## O$_{5}$Sc$_{2}$V (I-4), gallium substitutional on vanadium (4-fold site), 1/5 substitution
r²SCAN results
a: 7.733 angstrom
lattice parameter c: 14.48 angstrom
avg. dopant–NN distance (4 neighbors): 1.866 angstrom
volume change per atom: -1.500 %

## Ta3W4 (I4/mmm)
r²SCAN results
a: 3.205 angstrom
lattice parameter c: 22.74 angstrom
ρ: 18.18 g cm⁻³
nearest-neighbor distance averaged over all atoms: 2.764 angstrom
shortest interatomic contact: 2.737 angstrom

## Al4P2AsSb (I-4), Si substituting for P (site 1 of 2), 1 in 8
r²SCAN results
a: 5.681 angstrom
lattice parameter c: 11.52 angstrom
avg. dopant–NN distance (4 neighbors): 2.449 angstrom
volume change per atom: 0.742 %

## CoGe$_{4}$Ni$_{7}$ (Pm), copper substitutional on nickel (site 2 of 7), 1/14 substitution
r²SCAN results
a: 5.110 angstrom
unit-cell parameter b: 3.776 angstrom
lattice parameter c: 7.201 angstrom
avg. dopant–NN distance (13 neighbors): 2.600 angstrom
volume change per atom: 0.656 %

## PtCoO2 (R-3m), Zn substituting for Co, 1 in 7
r²SCAN results
a: 2.831 angstrom
lattice parameter c: 17.92 angstrom
avg. dopant–NN distance (6 neighbors): 2.001 angstrom
volume change per atom: 1.372 %

## AlIn$_{2}$Mg$_{9}$ (P4/mmm), gallium substitutional on magnesium (site 1 of 4), 1/36 substitution
r²SCAN results
a: 4.440 angstrom
lattice parameter c: 13.13 angstrom
avg. dopant–NN distance (12 neighbors): 3.049 angstrom
volume change per atom: -0.652 %

## TaTi$_{2}$Zn$_{6}$ (P6/mmm)
r²SCAN results
a: 7.302 angstrom
lattice parameter c: 2.911 angstrom

## BaLaTe2 (R-3m), Se substituting for Te, 1 in 14
r²SCAN results
a: 4.706 angstrom
lattice parameter c: 23.69 angstrom
avg. dopant–NN distance (6 neighbors): 3.250 angstrom
volume change per atom: -1.237 %